First-principles data

* (101) surface of α-cristobalite SiO$_{2}$ with 4.9 NH$_{2}$ groups per nm², gain peak (mostly the free N-H stretch of weakly hydrogen-bonded NH2 bonded to Hf and Si) in the infrared difference spectrum (after less before, reacting groups only, field normal to the surface, 20 cm-1 line width) of the step N-H* + HfCl4 → N-HfCl3* + HCl, 1.6 nm² cell: r2SCAN+rVV10 (remark: not checked against measurements; one of several forms of this termination; the product may have lower forms) infrared intensity per cell of a single line as high as the gain peak 10 km/mol
* H/Si(100)-(2×1) at 1 ML coverage (one H on each dimerized Si), gain peak (mostly the antisymmetric deformation of CH3 bonded to C) in the infrared difference spectrum (after less before, reacting groups only, field normal to the surface, 20 cm-1 line width) of the step Si-H* + Si(nPr)Cl3 → Si-Si(nPr)Cl2* + HCl, 1.2 nm² cell: r2SCAN+rVV10 (remark: not checked against measurements; the product may have lower forms) infrared intensity per cell of a single line as high as the gain peak 5.2 km/mol
* AlN(10-10), with one NH2 on each top Al and one H on each top N, gain peak (mostly the antisymmetric N-H stretch of NH2 bonded to Hf) in the infrared difference spectrum (after less before, reacting groups only, field normal to the surface, 20 cm-1 line width) of the step N-H* + N-Hf(NH2)3* → (N)2Hf(NH2)2* + NH3 (earlier: HfCl4 binds at N-H and loses Cl as HCl, then NH3 replaces the grafted group's Cl with NH2, releasing HCl (three times)), 0.9 nm² cell: r2SCAN+rVV10 (remark: not checked against measurements; the product may have lower forms) infrared intensity per cell of a single line as high as the gain peak 4.7 km/mol